Computed values

rev-vdW-DF2 gives Mo(C6H6)* dissociation into Mo* and C6H6* on O-precovered Mo(110) (10.7 O/nm²) (cell cross-section 1.12 nm^2) (remark: this method puts whole depositions too far uphill; the layer rearranges into a higher form than its reference, and a lower one may exist; the layer has a lower arrangement that the search missed) a reaction energy for separately adsorbed reactants and products of 0.84 eV.

r2SCAN+rVV10 gives the ferroelectric orthorhombic phase of HfO2 with 25% Zr on cation sites, the dopants filling neighbouring cation layers perpendicular to [010] one after another (uniform P → −P switching, O through the cation planes via Pbcm, unstressed Hf24Zr8O64 cell) a mean anion displacement between the two polarization states, relative to the cations of 0.690 angstrom and a mean effective charge of an anion over its switching displacement of -2.04 e.